compound & case & method & remark & result \\
\hline
O-covered Ir(111) (0.25 ML, fcc sites, 2×2) & Cl atom (in ClGe; bonded to Ge) of reacted GeCl4 (split into ClGe (on Ir) and 3 × Cl (on Ir)), adsorbed at a surface density of 0.98 × 10¹⁴ per cm² & r2SCAN+rVV10 & other products may be lower & interatomic distance between bonded Cl and Ge atoms 2.10 Å; perpendicular height above the outermost heavy atom of the adsorbate-free substrate 2.8 Å \\
Ge(100)-p(2×2) (clean, buckled dimers) & Cl atom (bonded to Ge of the surface) of reacted SiHCl3 (split into Cl2HSi (on Ge) and Cl (on Ge)), adsorbed at a surface density of 0.78 × 10¹⁴ per cm² & r2SCAN+rVV10 & other products may be lower & Cl–Ge bond length to the surface 2.20 Å; perpendicular height above the outermost heavy atom of the adsorbate-free substrate 1.6 Å \\